First-principles data

transition-state theory on r²SCAN+rVV10 predicts that the reaction Mo(NtBu)2(NMe2)2 → Mo(NtBu)(NMe2)2* + NtBu* (Mo(NtBu)2(NMe2)2 = bis(tert-butylimido)bis(dimethylamido)molybdenum) at a full inhibitor layer of pyridine (bound by pyridine → C5H4N* + ½ H2; 4.6 per nm²) on Mo (110), bare (1.54 nm² cell, gas at 10 Pa) (remark: not checked against measurements; from a constrained structure, not a true saddle; the inhibitors move aside, over an unknown barrier; with estimated vibrations) has a log10 of the prefactor of the reaction from the adsorbed state in s⁻¹ at 250 °C of 9.5 and a log10 of the forward rate constant from the adsorbed state (s⁻¹) at 250 °C of -75.9.